Calculations on an O atom (bonded to Mo) of intact adsorbed MoOCl4 on amorphous SiO2 with 4.1 OH per nm² (coverage 0.69 per nm²) with PBEsol ΔSCF on r²SCAN+rVV10 geometries (remark: its lab check passed, but had no case like this; one small patch, and a learned potential made the glass; the surface is metastable, as it has a lower form) yield an O 1s core-electron binding energy (CEBE) from the adsorbate-free substrate's vacuum level on a scale anchored to one measured line of 537.92 eV and an O 1s CLS relative to the substrate component of -0.24 eV.